DFT results

[LDA] AuNCO (Cmcm): volume = 13.8 Å³/atom
[HSE06+BSE] NaAg2AlF6 (Fm-3m), at 6 GPa: binding energy of the lowest direct exciton = 1.936 eV, refractive index at 589 nm with excitons = 1.596
[r2SCAN] In2Pd6B (Fm-3m): volume = 15.2 Å³/atom
[non-SCC DFTB+LJ (tight binding)] C28H16N2 (C2/c), at 1.5 GPa: calculated band gap = 1.80 eV